Simulation summary

We ran r2SCAN on BaGe(AsO$_4$)$_2$ (space group C2/m, No. 12) and found that its average electron effective mass is 0.48 m_0.

When AgScSi$_2$O$_6$ (space group C2/c, No. 15) is calculated with r2SCAN, the average electron effective mass is 0.51 m_0.